When the etch step (*Ge)(*Si)SiF2 + HF(g) → (*Si)SiF3 + *GeH (HF breaking the Si-Ge back bond; once the site has reacted with 1 F2; Ge in place of one of the site's Si neighbours) on Si(100)-(2×1):F with one F on each dimer atom (surface unit cell of 1.18 nm²) is calculated with transition-state theory on RPBE//r²SCAN+rVV10 (remark: r2SCAN+rVV10 missed its lab check on barriers), the log10(rate/s⁻¹) per free site, from the gas at 1 Torr and 25 °C is -19.8, the log10(rate/s⁻¹) per free site, from the gas at 1 Torr and 250 °C is -10.2 and the log10(rate/s⁻¹) per free site, from the gas at 1 Torr and 600 °C is -4.9. When the ligand transfer F* + HI → I* + HF, which hands I to a top Si atom (originally bonded to 3 O and 1 F) on alpha-cristobalite SiO₂ (101) surface bearing 4.9 F per square nanometre (surface unit cell of 1.63 nm²) is calculated with transition-state theory on ωB97M-V//r²SCAN+rVV10 (remark: r2SCAN+rVV10 missed its lab check on barriers), the log10(rate/s⁻¹) per free site, from the gas at 1 Torr and 150 °C is -19.8, the log10(rate/s⁻¹) per free site, from the gas at 1 Torr and 250 °C is -15.5, the log10(rate/s⁻¹) per free site, from the gas at 1 Torr and 350 °C is -12.6, the common logarithm of the elementary-step rate constant in s⁻¹ at 150 °C, referenced to the adsorbed state is -13.1, the common logarithm of the elementary-step rate constant in s⁻¹ at 250 °C, referenced to the adsorbed state is -8.4 and the common logarithm of the elementary-step rate constant in s⁻¹ at 350 °C, referenced to the adsorbed state is -5.2.